DFT results

Compound & System & Functional & Remark & Result \\
\hline
elementary step CH$_3$Br* + * → CH$_3$* + Br* on Mo$_3$Si(110) with Si termination & - & rev-vdW-DF2 & not checked against measurements & surface reaction energy ΔE, each adsorbate in its own cell -1.25 eV \\
bare Mo(110) & reaction SiMe3(NMe2) → C5H14NSi* + H* (by C-H scission; SiMe3(NMe2) = (dimethylamino)trimethylsilane), 1.12 nm² cell & RPBE//r2SCAN+rVV10 & not checked against measurements & ΔE$_{rxn}$ (separated reactants → adsorbed products, surface annealed) -0.16 eV \\
dimer-reconstructed Si(100)-(2×1) surface with each dimer atom capped by one Cl & etch step (*Si)SiCl3 → *SiCl + SiCl2(g) (SiCl2 leaving; once the site has reacted with 2 Cl2), periodic surface cell, 1.18 nm² in area & HSE06-D3(BJ)//r2SCAN+rVV10 & r2SCAN+rVV10 missed its lab check on desorption; includes the strain of a crowded layer & reaction energy including product desorption 0.94 eV; desorption energy of the product molecule 0.31 eV \\
step in which adsorbed CH$_3$C(CH)CH$_2$ and adsorbed O react to give adsorbed CH$_2$C(CH)CH$_2$ and adsorbed OH on Ru(10$\bar{1}$5) & - & optB88-vdW//rev-vdW-DF2 & not checked against measurements & surface reaction energy ΔE, each adsorbate in its own cell -0.21 eV \\